Calculated properties

* Ce2Nd2O7 (space group Fd-3m): r²SCAN ε_STH − ε_VBM 1.06 eV, self-trapping energy for holes 0.26 eV